[DD-PBE0 on HSE06 geometries] w-AlN, Sc–Zr complex (Sc_Al–Zr_Al), charge -1, spin 1, about Cs symmetry, nucleus: Al with 4 N at 1.84 to 1.90 Å, 3.19 Å from the atom with the most spin, mean of 2 alike (remark: the isotropic part lacks core polarization): isotropic ²⁷Al HFCC = 3.12 MHz, b(²⁷Al) = (A∥ − A_iso)/2 = 0.41 MHz
[HSE06] θ-Al2O3 in C2/m, no. 12, oxygen divacancy (V_O–V_O), charge +1, spin 1/2, on the O site with 3 Al at a mean 1.83 Å and the O site with 3 Al at a mean 1.79 Å, about C1 symmetry, nucleus: Al with 3 O at 1.77 to 1.82 Å, 2.62 Å from the atom with the most spin (remark: this charge is never the stable one; the isotropic part lacks core polarization): isotropic ²⁷Al HFCC = 129 MHz, b(²⁷Al) = (A∥ − A_iso)/2 = 7.95 MHz